Q: What does r²SCAN give for V on Ta's site at the top of the slip by 1/2[1-11] on (110) in Ta (Im-3m)?
A: The local magnetic moment on V in the site adjacent to the fault plane is 1.18 μB and the local magnetic moment on V in the bulk-like region away from the fault is 1.48 μB.